DFT results

| Crystal | Space group | Case | Functional | Remark | Result |
|---|---|---|---|---|---|
| CuGeO₃ | R3c, rhombohedral | - | RPA@r2SCAN | - | formation enthalpy -1.27 eV/atom |
| Al₄SnRhSc | P4/mmm, tetragonal | - | rev-vdW-DF2 | - | DOS near EF (about ±0.2 eV) 0.344 states/eV per atom |
| PbSn2CdS4 | P2/m | - | DFT-r2SCAN | - | average distance from the Cd site to its 6 nearest neighbors 2.820 Å |
| BeNaAs | P6₃/mmc, hexagonal | (10-10) plane strained biaxially by +2% | DFT-PBEsol | - | calculated lowest direct bandgap 1.157 eV |
| TiNi4Al5 | P4/mmm | +2% biaxial strain in the (001) plane | TM | - | DOS near EF (about ±0.2 eV) 0.499 states/eV per atom |
| Ru₄Ag₃ | R-3m, rhombohedral | (0001) plane strained biaxially by -2% | TM | - | calculated energy band gap 0.00 eV |
| Zn₆RuFe | Cmcm, orthorhombic | - | PBEsol+DMFT | - | largest paramagnetic-state d-shell local moment at long times 1.844 μ_B; largest equal-time local magnetic moment of any d shell 2.151 μ_B |
| AgPd₄ | R-3m, rhombohedral | -1% [11-20] uniaxial strain | PET-OMAD-S (machine-learned potential) | - | strain energy 0.595 meV per atom; uniaxial tensile stress (negative in compression) -1.330 GPa |
| Al₂GaSc₃N₆ | Cm, monoclinic | -1.6% [001] uniaxial strain | DFT-r2SCAN | - | largest Sc–ligand distance in the first coordination shell 2.455 Å; strain averaged over the two transverse directions 0.387 % |
| NaSb₃O₄Br₂ | Amm2, orthorhombic | - | MACE-MPA-0 (machine-learned potential) | - | compression modulus 39 GPa |
| HfPb₂O₄ | I4/mmm, tetragonal | at the lattice parameters of Ba₂HfO₄ | DFT-r2SCAN | - | calculated lowest direct bandgap 2.194 eV |
| BaSrTiS4 | I4mm | - | DFT-HSE06 | - | calculated lowest direct bandgap 0.818 eV |
| C₅H₈Se₃ | C2/c, monoclinic | - | r2SCAN+D3(BJ) | - | mh* (harmonic average over directions) 1.909 m_0 |
| ordered CaHf₀.₅Ti₀.₅O₃ | I4/m, tetragonal | - | DFT-PBEsol | doubtful | effective mass of electrons 1.04 m_0 |
| NiCo₂Fe | I4/mmm, tetragonal | at the lattice parameters of FePt₂Ni | DFT-r2SCAN | - | DOS near EF (about ±0.2 eV) 0.918 states/eV per atom; ⟨vF⟩ 3.413 10⁵ m/s; spin polarisation near the Fermi level -68.30 %; highest spin moment of any atom 3.148 μ_B |
| orthorhombic ZrCaO₃ | - | (010) plane strained biaxially by +1.6% | DFT-r2SCAN | - | strain energy 6.826 meV per atom; average in-plane normal stress (+ tensile, − compressive) 5.417 GPa |
| InBaO₃ | Pm-3m, cubic | - | MACE-MPA-0 (machine-learned potential) | - | compression modulus 104 GPa |
| TlLiO | C2/m, monoclinic | - | HSE06+D3 | - | calculated energy band gap 1.13 eV |
| hcp Rh | P63/mmc | - | DFT-r2SCAN | - | DOS near EF (about ±0.2 eV) 1.639 states/eV per atom |
| GaNiSi₂O₆ | R3, rhombohedral | R3 atomic arrangement with 23% mixed pairs | DFT-HSE06 | - | calculated energy band gap 1.01 eV |
| ordered SrHf₀.₅Zr₀.₅F₆ | C222, orthorhombic | at the lattice parameters of Ba₂HfZrF₁₂ | DFT-PBEsol | doubtful | mh* (harmonic average over directions) 3.046 m_0 |
| ordered LiTaSe₀.₅Te₁.₅ | P3m1, trigonal | at 4 GPa | WC | - | calculated lowest direct bandgap 1.031 eV |
| C₇H₃ClN₂O₂ | P-1, triclinic | - | DSH | - | calculated lowest direct bandgap 5.608 eV |
| Ag2HgGeS4 | I-42m | - | vdW-DF | doubtful: the gap is so narrow that the bands may be crossed or inverted | calculated energy band gap 0.08 eV |